DFT results

InGaZnO4 in the amorphous state, Ga atom (bonded to 5 O at 1.84 to 2.16 Å), defect-free quenched configuration #6 by LAK on r2SCAN geometries (remark: such values missed their lab check; a learned potential made the glass) → C_Q(⁷¹Ga) -23.3 MHz
amorphous multicomponent oxide with In, Ga and Zn cations in a mole ratio of 1:1:2, Ga atom (bonded to 4 O; 2.62 Å from the defect) at interstitial H (charge -1; as a hydroxyl; nearest metals Ga at 2.3 Å, Zn at 2.4 Å, Zn at 2.5 Å, Ga at 2.6 Å and In at 2.8 Å) by r2SCAN meta-GGA (remark: such values missed their lab check; a learned potential made the glass; metals trap two of the electrons, and in HSE06 such forms are almost never as stable as charge +1; includes a lasting rearrangement of the glass; the sign means little, as η is near 1) → C_Q(⁷¹Ga) 11.7 MHz, η (EFG) 0.91
amorphous multicomponent oxide with In, Ga and Zn cations in a mole ratio of 1:3:2, Ga atom (bonded to 4 O; 3.06 Å from the defect) at an O vacancy holding two H (charge +2; as one H on metal and a hydroxyl; the missing O was bonded to 2 In and 1 Ga; nearest metals Ga at 1.9 Å, In at 2.1 Å, In at 2.2 Å, Ga at 3.2 Å and Ga at 3.2 Å) by r2SCAN meta-GGA (remark: such values missed their lab check; a learned potential made the glass) → C_Q(⁷¹Ga) 23.2 MHz, η (EFG) 0.81
Ga2O3 in the amorphous state, Ga atom (bonded to 4 O; 2.59 Å from the defect) at interstitial H (charge -1; as a hydroxyl; nearest metals Ga at 2.4 Å, Ga at 2.5 Å, Ga at 2.5 Å, Ga at 2.6 Å and Ga at 2.7 Å) by HSE06 on r2SCAN geometries (remark: such values missed their lab check; a learned potential made the glass; metals trap two of the electrons, and in HSE06 such forms are almost never as stable as charge +1; includes a lasting rearrangement of the glass) → C_Q(⁷¹Ga) 20.6 MHz
amorphous In-Ga-Zn oxide (In:Ga:Zn = 1:2:1), Ga atom (bonded to 5 O; 3.56 Å from the defect) at interstitial H (charge -1; as H on metal; nearest metals Zn at 1.8 Å, In at 1.9 Å, Zn at 2.8 Å, Ga at 3.0 Å and Zn at 3.2 Å) by r2SCAN meta-GGA (remark: such values missed their lab check; a learned potential made the glass; usually not the lowest form at this charge; includes a lasting rearrangement of the glass) → C_Q(⁷¹Ga) 13.8 MHz, η (EFG) 0.44
amorphous multicomponent oxide with In, Ga and Zn cations in a mole ratio of 2:1:1, Ga atom (with a share of the trapped electrons; neighbours O at 1.89, 1.90 and 1.96 Å; nearest metal In at 2.87 Å; 1.43 Å from the defect) at an O vacancy (charge 0; the missing O was bonded to 1 In, 1 Ga and 1 Zn; nearest metals Ga at 1.4 Å, In at 1.8 Å, Zn at 2.0 Å, In at 3.6 Å and In at 3.8 Å) by r2SCAN meta-GGA (remark: such values missed their lab check; a learned potential made the glass) → C_Q(⁷¹Ga) -15.3 MHz, η (EFG) 0.81
amorphous In-Ga-O with In:Ga = 1:5, Ga atom (bonded to 5 O; 3.44 Å from the defect) at an O vacancy (charge 0; the missing O was bonded to 4 Ga; nearest metals Ga at 1.3 Å, Ga at 1.6 Å, Ga at 2.3 Å, Ga at 2.3 Å and Ga at 3.4 Å) by LAK on r2SCAN geometries (remark: such values missed their lab check; a learned potential made the glass) → C_Q(⁷¹Ga) 12.5 MHz
amorphous In-Ga oxide (In:Ga = 1:1), Ga atom (bonded to 5 O at 1.83 to 2.22 Å), defect-free, quenched sample 2 by r2SCAN with semicore states (remark: such values missed their lab check; a learned potential made the glass) → C_Q(⁷¹Ga) 15.9 MHz